1. Ca1 Co1 O12 P3 Zr1 [R3c]: r2SCAN+U (remark: without scattering by spins) r2SCAN+U phonon thermal conductivity in the a direction at 300 K from Boltzmann transport theory 1.55 W m-1 K-1, lattice thermal conductivity along the b axis at 300 K (BTE, r2SCAN+U) 1.55 W m-1 K-1, κph ∥ c (300 K, BTE, r2SCAN with Hubbard U) 1.30 W m-1 K-1, phonon thermal conductivity κph in the direction where it is highest, from the Boltzmann equation with r2SCAN+U at 300 K 1.55 W m-1 K-1, κl,avg (300 K, isotopically pure, BTE, r²SCAN+U) 1.47 W m-1 K-1
2. S4 Se1 Y5 [I4/m]: r2SCAN with the coupling to phonons linear specific heat coefficient γel (r2SCAN, incl. any SOC correction) 18.28 mJ/(mol K²)
3. Bi4 La2 O9 [C2]: r2SCAN, of the electrons alone, at long wavelengths birefringence magnitude 0.091, refractive index 2.345
4. Ca1 Ga2 S4 [Cccm]: DFT (r2SCAN) aa component of the lattice thermal conductivity tensor at 300 K (BTE with r2SCAN force constants) 5.44 W m-1 K-1, b-axis lattice thermal conductivity at 300 K from the Boltzmann transport equation with r2SCAN 1.95 W m-1 K-1, κph ∥ c (300 K, BTE, r2SCAN) 1.89 W m-1 K-1, MFP below which phonons contribute 50% of κ_lat at 300 K (r²SCAN, BTE) 20.1 nm, r2SCAN-BTE orientationally averaged lattice thermal conductivity at 300 K in the isotopically pure limit 3.12 W m-1 K-1, fractional four-phonon contribution to the inverse lifetime of heat-carrying phonons at 300 K from Boltzmann transport theory at the r2SCAN level 8.0 %
5. Mg3ZnTe4 [P-43m], temperature: 900, bands: hse06, carriers: holes, doping: 19: strained cells' stresses (r2SCAN+rVV10) longitudinal elastic constant cl (input to AMSET) 62 GPa
6. Nb2 Ni3 Se8 [Pbam], temperature: 300, bands: hse06, carriers: electrons, doping: 19: r2SCAN's bands fitted to HSE06's (with spin-orbit coupling) electronic band gap used (HSE06 hybrid functional, spin-orbit effects included) 0.62 eV
7. P2 Sr1 Zn2 [P-3m1]: hybrid DFT (HSE06) E_form -0.81 eV atom⁻¹
8. Pd4 Sr2 Tl3 [Cmce]: DFT (r2SCAN) crystal density 9.84 g/cm3, ΔE vs. competing phases 26 meV/atom, E_coh 3.40 eV atom⁻¹, N(EF) 0.50 per eV per atom